Q: What does DFT-r2SCAN give for ThCo2AsN (space group Cmcm)?
A: The net magnetic moment μ is 0.00 μB per atom.

Task: estimate the DFT-r2SCAN result for Cr3Se4 (space group #227).
Answer: density 5.27 g cm⁻³, energy relative to competing phases 31 meV atom⁻¹, cohesive energy of the solid 3.73 eV per atom and DOS(EF) 0.28 per eV per atom
In experiments on Cr3Se4 (monoclinic, NiAs-related, C2/m), the density is 5.818 g/cm³ (X-ray density, X-ray diffraction).

Task: estimate the r²SCAN+U+rVV10 result for Na4Fe5O10 (space group #2).
Answer: formation energy per atom -1.72 eV per atom

Q: What does DFT-r2SCAN give for MgHgZn2Se4 (space group #121)?
A: The high-frequency dielectric constant ε∞ (r2SCAN) is 6.50.